r²SCAN+rVV10 run on bare monoclinic ZrO2(-111), Si atom (in SiH3; bonded to 3 H, and to O of the surface) of reacted SiH3Cl (split into SiH3 (on O) and Cl (on Zr)), coverage 0.75 per nm² (remark: other products may be lower) finished: smallest bond length d(Si–H) = 1.48 Å, maximum Si–H bond length = 1.50 Å, length of the Si-O bond to the substrate = 1.65 Å, vertical offset Δz from the highest non-H atom of the pre-adsorption surface = 1.4 Å